Calculated properties

When a Cd-for-Ag substitution (CdAg) (next to 7 Ag, 2 Au and 2 Ga) in GaAg7Au3 in P3, #143 (on 1 of 21 sublattice sites) is calculated with PBEsol, the density of states N(E) averaged over approximately EF ± 0.4 eV is 0.294 states/eV per atom.

We ran HSE12s on IrV2Ti in P42/mmc, #131 and found that its density of states N(E) averaged over approximately EF ± 0.4 eV is 0.592 states/eV per atom.

When a neutral vacancy on the Ba sublattice (VBa) in BiBa4P in P4/mmm, #123 (24-atom supercell) is calculated with r2SCAN, the density of states N(E) averaged over approximately EF ± 0.4 eV is 0.572 states/eV per atom.

We ran rMS-RPBEl on a neutral vacancy on the Se sublattice (VSe) (site 1 of 2) in Pd3Se4 in R-3m, #166 (28-atom supercell) and found that its density of states N(E) averaged over approximately EF ± 0.4 eV is 0.465 states/eV per atom.

When Bi3Sr5O in Fmmm, #69 is calculated with HSE06 (remark: doubtful: the average over energy may be far from the value at the Fermi level itself, and can even change the other way), the density of states N(E) averaged over approximately EF ± 0.4 eV is 0.243 states/eV per atom.

When a neutral Ga antisite on the Si site (GaSi) in GaCoRuSi in F-43m, #216 (32-atom supercell) is calculated with r2SCAN, the density of states N(E) averaged over approximately EF ± 0.4 eV is 0.386 states/eV per atom.

We ran OFR2 on V2AlC MAX phase in P63/mmc and found that its density of states N(E) averaged over approximately EF ± 0.4 eV is 0.547 states/eV per atom.

We ran AM05 on TiCr2 in Fd-3m and found that its density of states N(E) averaged over approximately EF ± 0.4 eV is 0.646 states/eV per atom.

When Zr substituting for Np in NpSi2 in C2/c (1 in 8) is calculated with PBEsol, the density of states N(E) averaged over approximately EF ± 0.4 eV is 1.628 states/eV per atom, the spin polarization near the Fermi level is 9.29 %, the total magnetic moment per cell is 3.783 μB and the maximum atom-resolved spin moment is 3.295 μB.

We ran PBEsol on Cd6NiPtAu4 in I4/mmm and found that its density of states N(E) averaged over approximately EF ± 0.4 eV is 0.352 states/eV per atom and its ΔE_mix vs. P4/mmm Cd3PtAu2 and P4/mmm Cd3NiAu2 is 0.488 meV atom⁻¹.

When a neutral Zn vacancy (site 1 of 2) in PtCu3Zn4 in Pmma (32-atom cell) is calculated with r²SCAN+SOC, the density of states N(E) averaged over approximately EF ± 0.4 eV is 0.291 states/eV per atom.

When In substituting for Al (site 3 of 3) in Co5NiAl6 in P2/m (1 in 18) is calculated with HSE12s, the density of states N(E) averaged over approximately EF ± 0.4 eV is 0.253 states/eV per atom.